{"compound": "hexagonal Ti5Si3", "space_group": "No. 193", "system": "added Ta atom, kick-out configuration on an Ti site", "method": "r²SCAN", "atomic magnetic moment of tantalum [μ_B]": 0, "relaxation volume ΔV_rel [Å³]": 13.6, "minimum Ta-Si distance [angstrom]": 2.59, "minimum Ta-Ti distance [angstrom]": 3.11}